Calculated properties

- silicon dangling bond back-bonded to one oxygen and two germanium atoms near the interface of HfO$_{2}$/SiO$_{2}$ on Si$_{0.75}$Ge$_{0.25}$(001) biaxially strained to match silicon, lower Si$_{0.75}$Ge$_{0.25}$ (001) face against SiO$_{2}$, interface 4, 0.4 Å into Si$_{0.75}$Ge$_{0.25}$: r²SCAN (remark: one site in one model; the same calculation in HSE06 failed its lab check on Si and SiC) Fermi level position above the Si$_{0.75}$Ge$_{0.25}$ VBM where the stable charge state changes between 0 and -1 0.48 eV